Simulation summary

an O vacancy with added N near the interface of amorphous SiO2 on amorphous InGaZnO4 (model 2), 1.3 Å into the amorphous InGaZnO4 from interface 2 by TASK (remark: one site in one model; shallow levels aren't counted; includes a wider rearrangement of the stack) → stable charge with the Fermi level at the VBM of amorphous InGaZnO4 3 e, stable charge with the Fermi level at the CBM of amorphous InGaZnO4 -1 e